Computed values

We ran HISS on O2 as a molecular interstitial in a low-density model of amorphous InGaZnO4 at 4.75 g/cm³ (electron chemical potential at the CBM, O2 gas reservoir) (remark: a learned potential made the glass; not checked against measurements, and a related check on crystals missed; without dispersion) and found that its standard deviation of the defect formation energy over void-adjacent sites (q = 0) is 0.01 eV, its standard deviation of the defect formation energy over void-adjacent sites (q = -1) is 0.27 eV and its standard deviation of the defect formation energy over void-adjacent sites (q = -2) is 0.33 eV.